First-principles data

Task: estimate the HSE06 hybrid DFT result for an I(Se) center (6-fold site) in Ca6ZrSe8 (#139) (1 in 16).
Answer: calculated largest eigenvalue gap in the neighborhood of the Fermi level 2.549 eV and calculated gap between the highest occupied and lowest unoccupied levels 0.000 eV